Simulation summary

* CaSi (space group #63), substitutional N (N_Si) in the off-centre configuration: r2SCAN ΔV_rel, 192-site supercell -5.0 Å³, separation between the defect atom and its nearest Si neighbour 1.82 angstrom, Δr(N), displacement of the defect atom from the site centre 1.19 angstrom, Bader charge of the N defect atom -2.05 e
* ferroelectric orthorhombic HfO2, Mn_i defect, in the lowest form on its migration path: r2SCAN (remark: a rival form or path lies close; not checked against measurements) V_rel (q = 0) 9.9 Å³
* Si, H_i-O_i associate, in its lowest form at each charge: HSE06 charge-state -1 relaxation volume, Fermi level pinned to the valence band edge 11.8 Å³, relaxation volume for q = -1, E_F at the CBM 14.7 Å³, strain derivative of the defect formation energy, dE_f/dε, for biaxial tension in the (001) plane, q = -1, E_F at the VBM -91 meV/%, rate of change of the formation energy with uniaxial-stress tensile strain along [110], q = -1, Fermi energy at the valence band edge, lowest value over orientations -75 meV/%, formation energy change per unit tensile strain under [110] uniaxial stress, highest value over orientations, q = -1, E_F at the valence band maximum -10 meV/%
* β-Si3N4 (space group P63/m), Tc on Si's site, in its lowest form at each charge: r2SCAN (remark: not checked against measurements) V_rel (q = 0) 7.8 Å³
* GaAs, F_As defect, in its lowest form at each charge: DD-r²SCAN V_rel (q = 0) -12.7 Å³, minimum dE_f/dε over defect orientations for biaxial tensile strain in the (001) plane, charge state 0 -4 meV/%, upper bound over defect orientations of the formation energy change per unit tensile biaxial strain in the (001) plane, defect charge 0 213 meV/%, rate of change of the formation energy with uniaxial-stress tensile strain along [110], q = 0, lowest value over orientations -2 meV/%, highest slope of formation energy vs. tensile strain among defect orientations, uniaxial stress along [110], charge 0 132 meV/%
* CuAl2 (space group #140), phosphorus diffusing interstitially, at the highest saddle for diffusion in three dimensions, P next to 3 Cu and 3 Al, host Al displaced off the lattice sites: r2SCAN (remark: rough, from a coarse k-mesh) V_rel 24.9 Å³
* rutile SnO2, V_O defect, in its lowest form at each charge: DD-r²SCAN (remark: not checked against measurements) V_rel (q = 0) -0.5 Å³, dE_f/dε for biaxial strain in the (001) plane, tension positive, q = 0 0 meV/%, ∂E_form/∂ε for [100] uniaxial loading with free lateral relaxation, tensile strain positive, charge 0 0 meV/%
* GaN, Mn_Ga defect, in its lowest form at each charge: DD-r²SCAN (remark: not checked against measurements) V_rel (q = 0) 1.6 Å³, dE_f/dε for biaxial strain in the (001) plane, tension positive, q = 0 -94 meV/%, rate of change of the formation energy with uniaxial-stress tensile strain along [100], q = 0, lowest value over orientations -32 meV/%, highest slope of formation energy vs. tensile strain among defect orientations, uniaxial stress along [100], charge 0 -32 meV/%